crystal; symmetry; functional; result
trigonal Ba2Au; P-3m1; r2SCAN+rVV10; g(E_F) 0.83 per eV per atom
CaLaNi; Cmcm; r2SCAN; "absolute value of eQV_zz/h at the lanthanum nucleus 22.4 MHz; La NQR frequency ν_NQR (highest line) 4.79 MHz; principal component of the electric field gradient at the nickel site 4.79 ×10²¹ V/m²; electric field gradient asymmetry η at the nickel nucleus 0.61; absolute value of eQV_zz/h at the nickel nucleus 18.8 MHz; Ni NQR frequency ν_NQR (highest line) 9.95 MHz"
hexagonal Sc3Mg; P6_3/mmc; r2SCAN; total magnetic moment per atom 0.44 μB per atom
tetragonal Hf2TiRh; P4/mmm; r2SCAN; g(E_F) 0.47 per eV per atom
tetragonal Sb2O(SO4)2; P4_12_12; r2SCAN; electron effective mass 3.30 m0
monoclinic Ti3NbMn; C2/m; r2SCAN; "principal component of the electric field gradient at the niobium site 7.29 ×10²¹ V/m²; electric field gradient asymmetry η at the niobium nucleus 0.28; absolute value of eQV_zz/h at the niobium nucleus 56.4 MHz; Nb NQR frequency ν_NQR (highest line) 9.35 MHz"
monoclinic Y2Ti4Co3N3; C2/c; r2SCAN; g(E_F) 0.65 per eV per atom
cubic ScAg2Zn; Fm-3m; r2SCAN; "C11 110 GPa; C12 92.5 GPa; C44 42.0 GPa"
monoclinic Cu2NiGeS4; C2; r2SCAN; formation energy from the elements -0.43 eV/atom
rhombohedral Mg7SCl12; R-3; r2SCAN; calculated smallest direct band-gap energy E_g,dir 5.69 eV
tetragonal Ta4Nb4Rh; I4/mmm; r2SCAN; "σ_abs/V for a small spherical nanoparticle in water at λ = 400–700 nm 13 μm²/μm³; σ_abs/V for a small spherical nanoparticle in water at λ = 700–1350 nm 3.4 μm²/μm³"
tetragonal Sc5Ni2Pd; I4/mcm; r2SCAN; "ε″ (interband, 0.5 eV) 88; ε″ (interband, 0.75 eV) 57; ε″ (interband, 1 eV) 44; ε″ (interband, 1.25 eV) 34; ε″ (interband, 1.5 eV) 23; ε″ (interband, 2 eV) 15"